Calculated properties

Compound; System; Theory; Remark; Energy relative to the bulk β (C2/m) phase and free H2O at 0 K [meV per cation]
a free-standing (100) film of 6 cation layers cut from β (C2/m) Ga2O3; indexed on a 12.2 × 3.0 × 5.8 Å cell, 2×1 cell, with 4 H2O taken up on each face per 35 Å² cell; r2SCAN+rVV10; not checked against measurements; -122.7